Within MACE-MPA-0 (machine-learned potential), TiZr₂SiO₈ [No. 44] (remark: without LO-TO splitting) is found to have a highest phonon wavenumber at q = 0 (without LO–TO splitting) of 795 cm⁻¹.